{"formula": "InNbC2", "sg": "P63mc", "case": "+2.4% biaxial strain in the (11-20) plane", "xc": "vdW-DF-C09", "computed minimum direct band gap [eV]": 0.851}
{"formula": "CdMg4S3Se2", "sg": "R3m", "xc": "DFT (PBEsol)", "ΔH_f [eV per atom]": -1.18}
{"formula": "ordered W0.75Mo0.25S2", "sg": "Imm2", "case": "+1% uniaxial strain along [100]", "xc": "MACE-MPA-0+D3(BJ) (machine-learned potential)", "strain-induced change in total energy [meV/atom]": 1.410, "uniaxial stress σ (positive in tension) [GPa]": 2.477}
{"formula": "Rb2PtCl4", "sg": "P4/mmm", "case": "+1% uniaxial strain along [110]", "xc": "mBJ", "computed minimum direct band gap [eV]": 2.671}
{"formula": "NbS2", "case": "sheet, on the lattice of MoS2", "xc": "DFT-LDA", "computed bandgap energy [eV]": 0.00}
{"formula": "Cu3Al", "sg": "Pmmn", "case": "+1% biaxial strain in the (010) plane", "xc": "r2SCAN meta-GGA", "electronic density of states near the Fermi level (within about 0.2 eV) [states/eV per atom]": 0.314}
{"formula": "ordered In0.5Al1.5O3", "sg": "R3", "xc": "PBEsol+D3(BJ)", "hole effective mass (harmonic mean over directions) [m_e]": 2.198}
{"formula": "TaReSe3Te", "sg": "P3m1", "xc": "MS2", "remark": "doubtful: it includes the strain energy of another functional's geometry", "ΔH_f [eV per atom]": -0.31}
{"formula": "FeCo2Ni", "sg": "Pmm2", "xc": "DFT (PBEsol)", "magnetic moment per atom [μB/atom]": 1.61}
{"formula": "Na3Cl2Br", "sg": "P-6m2", "xc": "DFT (PBEsol)", "computed minimum direct band gap [eV]": 3.756}
{"formula": "GeSiC2", "sg": "P-4m2", "case": "-2.25% biaxial strain in the (001) plane, other dimensions held", "xc": "PBE+D3", "computed bandgap energy [eV]": 1.43}
{"formula": "tetragonal SiS2", "sg": "I-42d", "xc": "revPBE", "computed bandgap energy [eV]": 3.34}
{"formula": "Sc2Fe12GaGe11", "sg": "P-6m2", "xc": "DFT (PBE)", "volume [Å^3/atom]": 13.7}
{"formula": "Ti2W2AlC3", "sg": "P3m1", "case": "-1% uniaxial strain along [0001]", "xc": "PET-OMAD-S (machine-learned potential)", "strain-induced change in total energy [meV/atom]": 1.038, "uniaxial stress σ (positive in tension) [GPa]": -2.803}
{"formula": "Cd2SeSO8", "sg": "Amm2", "case": "-0.8% biaxial strain in the (001) plane", "xc": "HSE06@PBE", "computed minimum direct band gap [eV]": 4.170}
{"formula": "ordered In0.875Ga0.125", "sg": "Cmmm", "case": "-0.75% uniaxial strain along [100]", "xc": "DFT (PBE)", "distance from In to its farthest first-shell neighbor [angstrom]": 3.442, "strain averaged over the two transverse directions [%]": 0.208}